DFT results

TaW7 (space group C2/m), -0.8% uniaxial strain along [100] / DFT-r2SCAN / density of electronic states g(E) within roughly 0.2 eV on either side of the Fermi level 0.346 states/eV per atom / energy relative to the unstrained structure 1.243 meV/atom / uniaxial stress (tension positive) -2.964 GPa
Ru5CoNi2 (space group No. 139), external pressure of 4 GPa / DFT-r2SCAN / density of electronic states g(E) within roughly 0.2 eV on either side of the Fermi level 1.042 states/eV per atom / spin polarization near E_F 4.53 % / max. atomic spin moment m_s 1.687 μB
rocksalt CdTe, (110)-plane biaxial strain: -1.5% / SCAN / density of electronic states g(E) within roughly 0.2 eV on either side of the Fermi level 0.424 states/eV per atom / average v_F 5.505 10⁵ m/s / energy relative to the unstrained structure 3.947 meV/atom / mean in-plane stress σ_∥ (positive = tensile) -1.277 GPa
Pd4Cu5 (space group No. 139) / SG4 / density of electronic states g(E) within roughly 0.2 eV on either side of the Fermi level 0.566 states/eV per atom
ZrPtGe2 (space group P4/nmm), at 2 GPa / DFT-r2SCAN / density of electronic states g(E) within roughly 0.2 eV on either side of the Fermi level 0.461 states/eV per atom
TiIn2AlO6 (space group No. 146) / r2SCAN+SOC / density of electronic states g(E) within roughly 0.2 eV on either side of the Fermi level 0.432 states/eV per atom / max. atomic spin moment m_s 0.783 μB / largest magnitude of the atomic orbital moment μ_L 0.039 μB
V3Co7 (space group No. 12), (100)-plane biaxial strain: +1% / DFT-r2SCAN / density of electronic states g(E) within roughly 0.2 eV on either side of the Fermi level 0.884 states/eV per atom / energy relative to the unstrained structure 3.215 meV/atom / mean in-plane stress σ_∥ (positive = tensile) 4.710 GPa
Mo4CoRh (space group No. 216), cell parameters taken from Cr4CoRh / DFT (LDA) / density of electronic states g(E) within roughly 0.2 eV on either side of the Fermi level 0.670 states/eV per atom